Computed values

Calculations on Zn₂SO (Pm) with r2SCAN yield a formation energy of -1.24 eV per atom. With PET-MAD-S 1.6 (machine-learned potential), we obtain for In₂Al₂AsBi₃ (R3m) an elastic constant C44 of 20.16 GPa, a Poisson's ratio (Hill average) of 0.283, a longitudinal speed of sound in a polycrystal of 3.438 km/s, a transverse speed of sound in a polycrystal of 1.890 km/s and an elastic Debye temperature of 196.2 K. With HSE03, we obtain for Nb₆RhAu (Pm3̄) a lowest optical phonon at the zone centre (negative if imaginary) of 66.54 cm⁻¹. Calculations on rock-salt zinc monoxide (-0.75% biaxial strain in the (110) plane) with DD-RSH-CAM yield a calculated band gap of 3.75 eV. Experiment gives unstrained ZnO (phase not stated) a band gap of 3.37 eV (bulk literature value). Calculations on ordered Mg₀.₅Cd₀.₅SnP₂ (I4̄) with LDA yield a hole mass (harmonic mean over directions) of 0.207 m_e. With PBEsol, we obtain for zinc titanium nitride (I4̄2d) (+3% biaxial strain in the (001) plane) a calculated band gap of 1.76 eV. With PBEsol, we obtain for Hf₄C₂AsSe (P6̄m2) (remark: without LO-TO splitting) a highest zone-center phonon frequency of 573 cm⁻¹. Calculations on Au₂HgSiS₂Se₂ (C2) with PBEsol yield a mean electron effective mass of 0.42 electron masses. With HSE06, we obtain for Ni2AgGe (P4/mmm) (remark: doubtful: it relaxed to a cell whose proportions differ from the given one's by over 8%) a density of states within about 0.2 eV of the Fermi level of 0.353 states/eV per atom and a mean Fermi velocity of 5.596 10⁵ m/s. Calculations on Sr₃Sc₄O₉ (R3) with MACE-MPA-0 (machine-learned potential) yield a shear modulus (Hill average) of 59.11 GPa, a Young's modulus (Hill average) of 152.4 GPa, an elastic constant C11 of 228.1 GPa, an elastic constant C12 of 91.17 GPa, an elastic constant C13 of 48.28 GPa and an elastic constant C33 of 255.4 GPa. Calculations on TePI (P3m1) with vdW-DF3-opt1 yield a calculated smallest direct gap of 0.845 eV. With PBEsol, we obtain for YNbP2 (R-3m) an elastic constant C13 of 99.25 GPa, an elastic constant C33 of 204.3 GPa, an elastic constant C44 of 115.5 GPa, a Drude plasma energy (mean over directions) of 3.487 eV, a Drude plasma energy (in the basal plane) of 3.663 eV and a Drude plasma energy (along c) of 3.104 eV.